Simulation summary

DFT-PBEsol gives the (110) surface of La2InGa in Fm-3m (10.8 Å film) a density of electronic states g(E) within roughly 0.2 eV on either side of the Fermi level of 0.798 states/eV per atom.
vdW-DF-cx gives Au1 In1 Ni1 Sn1 in #12 a density of electronic states g(E) within roughly 0.2 eV on either side of the Fermi level of 0.494 states/eV per atom.
DFT-r2SCAN gives a (11$\bar{2}$0)-oriented As2 Ba1 Hf1 surface in #194 (10.0 Å film) a density of electronic states g(E) within roughly 0.2 eV on either side of the Fermi level of 0.145 states/eV per atom.
r2SCAN+SOC gives Al2 Au1 Ga1 La1 in #44 a density of electronic states g(E) within roughly 0.2 eV on either side of the Fermi level of 0.247 states/eV per atom.
DFT-r2SCAN gives a (100)-oriented Cu4 Pt3 surface in #12 (10.4 Å film) a density of electronic states g(E) within roughly 0.2 eV on either side of the Fermi level of 0.569 states/eV per atom.
DFT-HSE06 predicts that a (010)-oriented film of C6 Nb1 Sc3 Ta2 (about 14 Å thick ({11-20} on the underlying hexagonal axes), with Y for the outermost Sc) has a density of electronic states g(E) within roughly 0.2 eV on either side of the Fermi level of 0.138 states/eV per atom.
DFT-PBEsol predicts that Cu2 Ni1 Si1 in #119 has a density of electronic states g(E) within roughly 0.2 eV on either side of the Fermi level of 0.436 states/eV per atom, a Fermi-surface average of v$_{F}$ of 6.562 10⁵ m/s, an isotropic shear modulus μ (Hill approximation) of 56.77 GPa, a Hill-averaged Young's modulus of 155.1 GPa, an elastic tensor component C$_{11}$ of 236.2 GPa and an elastic tensor component C$_{12}$ of 160.7 GPa.
r2SCAN+SOC predicts that the (10-11) surface of Ir2Rh in P-3m1 (11.0 Å film) has a density of electronic states g(E) within roughly 0.2 eV on either side of the Fermi level of 1.172 states/eV per atom.